DFT results

Formula & Space group & System & Theory & Result \\
\hline
AgCd₂InS₄ & I4̄2m & (001) in-plane biaxial strain of -4.5% & r2SCAN & lowest optical phonon frequency at Γ (imaginary shown as negative) 36.93 1/cm \\
KAgF₂ & R3̄m & - & mTASK & calculated direct band gap 5.288 eV \\
SrAuZn₂Ga & Imm2 & fixed SrCuZn₂Ga cell & HSE06 & mean density of states in a window of roughly ±0.2 eV centred on E_F 0.403 states/eV per atom \\
ScGeTe & P4/nmm & - & PBEsol & lowest optical phonon frequency at Γ (imaginary shown as negative) 77.74 1/cm; phonon-limited basal-plane resistivity at 300 K 20.74 micro-ohm cm; ρ_ph(300 K) along c 51.56 micro-ohm cm; electron-phonon interaction constant lambda 0.617; 300 K electron mean free path 5.282 nm \\